DFT results

[rev-vdW-DF2] TaCl on N-terminated ε-TaN(101̄1): shortest bond from adsorbate Ta to surface N = 2.00 Å, shortest bond from adsorbate Ta to surface Ta = 2.84 Å, Ta-Cl bond length within the adsorbate = 2.31 Å